Simulation summary

r2SCAN+rVV10 run on rhombohedral Al2O3(0001)/Pt(111), which rearranged (remark: this method missed its lab check) finished: out-of-plane static dielectric constant of the film = 11.3
r2SCAN+rVV10 run on YAlO3(100)/Ag(110) (remark: this method missed its lab check) finished: out-of-plane static dielectric constant of the film = 15.9
r2SCAN+rVV10 run on Fm-3m BaF2(111) on monolayer WSe2 (remark: this method missed its lab check) finished: out-of-plane static dielectric constant of the film = 7.40
r2SCAN+rVV10 run on Cmc21 Si2N2O(110) on P63/mmc Ru(0001) (remark: this method missed its lab check) finished: out-of-plane static dielectric constant of the film = 5.93
r2SCAN+rVV10 run on AlGaN2(100)/CoSi2(110), which rearranged (remark: this method missed its lab check) finished: out-of-plane static dielectric constant of the film = 8.76
r2SCAN+rVV10 run on trigonal SiO2(10-10)/Ir(111) (remark: this method missed its lab check) finished: out-of-plane static dielectric constant of the film = 4.60
r2SCAN+rVV10 run on AlGaN2(010)/α-W(100) (remark: this method missed its lab check) finished: out-of-plane static dielectric constant of the film = 8.76
r2SCAN+rVV10 run on MgO(100)/Pt(100) (remark: this method missed its lab check) finished: out-of-plane static dielectric constant of the film = 9.81
r2SCAN+rVV10 run on Cm ScAl3N4(010) on P63/mmc Ru(10-11) (remark: this method missed its lab check) finished: out-of-plane static dielectric constant of the film = 9.17
r2SCAN+rVV10 run on BaF2(111)/Al(111) (remark: this method missed its lab check) finished: out-of-plane static dielectric constant of the film = 7.43
r2SCAN+rVV10 run on Zr3GeO8(101)/Ti(0001) (remark: this method missed its lab check) finished: out-of-plane static dielectric constant of the film = 26.6
r2SCAN+rVV10 run on LaLuO3(100)/Al(110) (remark: this method missed its lab check) finished: out-of-plane static dielectric constant of the film = 25.6
r2SCAN+rVV10 run on rhombohedral Ga2O3(01-12)/Ru(10-11) (remark: this method missed its lab check) finished: out-of-plane static dielectric constant of the film = 13.7
r2SCAN+rVV10 run on P63mc AlN(10-10) on Pnma NiSi(011) (remark: this method missed its lab check) finished: out-of-plane static dielectric constant of the film = 7.87
r2SCAN+rVV10 run on HfO2(010) (Pbca)/ZrN(100) (remark: this method missed its lab check) finished: out-of-plane static dielectric constant of the film = 22.6
r2SCAN+rVV10 run on ferroelectric orthorhombic ZrO2(110)/Pd(111) (remark: this method missed its lab check) finished: out-of-plane static dielectric constant of the film = 24.4
r2SCAN+rVV10 run on HfO2(011) (Pbca)/Ag(111) (remark: this method missed its lab check) finished: out-of-plane static dielectric constant of the film = 20.0
r2SCAN+rVV10 run on trigonal Si3N4(10-10)/Fe(110) (remark: this method missed its lab check) finished: out-of-plane static dielectric constant of the film = 7.84
r2SCAN+rVV10 run on Lu2O3(110)/NiAl(110) (remark: this method missed its lab check) finished: out-of-plane static dielectric constant of the film = 12.4
r2SCAN+rVV10 run on Si2CN4(100)/Ti(0001), which rearranged (remark: this method missed its lab check) finished: out-of-plane static dielectric constant of the film = 5.12
r2SCAN+rVV10 run on HfSiO4(100)/TiAl(001) (remark: this method missed its lab check) finished: out-of-plane static dielectric constant of the film = 11.4
r2SCAN+rVV10 run on ferroelectric orthorhombic ZrO2(110)/RuAl(110) (remark: this method missed its lab check) finished: out-of-plane static dielectric constant of the film = 24.3
r2SCAN+rVV10 run on Lu2O3(110)/RuAl(110) (remark: this method missed its lab check) finished: out-of-plane static dielectric constant of the film = 12.4
r2SCAN+rVV10 run on LaOF(100)/Nb(110) (remark: this method missed its lab check) finished: out-of-plane static dielectric constant of the film = 15.0